Simulation summary

With GGA-PBE, we obtain for a Ni_Mn^0 center in MnFeNi [I4mm] (supercell size: 54 atoms) (remark: doubtful) a total spin moment ms of the cell of 0.345 μ_B.

In the lab, SnO (P4/nmm) shows an electron affinity of 3.8 eV (printed film about 4 nm thick, UPS). Calculations on a 2D form of α-SnO (1L) with PBE+D3(BJ) yield an electron affinity χ of 2.37 eV.